Calculated properties

When the dissociation of gaseous Zn(SH)$_{2}$⁻ into Zn(SH)⁻ and SH is calculated with ωB97M-V//ωB97X-D3(BJ) (remark: not checked against measurements), the dissociation energy D_0 is 2.49 eV.
We ran ωB97M-V//ωB97X-D3(BJ) on I⁻ formation from gas-phase InBrI⁻ by neutral loss of InBr (remark: not checked against measurements) and found that its dissociation energy D_0 is 1.20 eV.